DFT results

## Hf2NiGa3 in Cm
DFT-r2SCAN results
first-step mass gain due to Mg uptake: 1.3 %

## BiMgNi2O6 in R3
r2SCAN+rVV10 results
first-step mass gain due to Mg uptake: 2.7 %

## BaPaO3 in Pm-3m
DFT-r2SCAN results
first-step mass gain due to Mg uptake: 29.2 %

## Dy3FeGe3 in C2/m
r2SCAN+rVV10 results
first-step mass gain due to Mg uptake: 4.8 %